Computed values

GGA-PBEsol predicts that BaHfZn2 (space group P4/mmm) (+2% uniaxial strain along [110], other dimensions held) has a mean distance to the nearest neighbour of 2.963 Å, a shortest distance from Hf to its first shell of neighbours of 2.804 Å and a longest distance from Hf to its first shell of neighbours of 2.846 Å.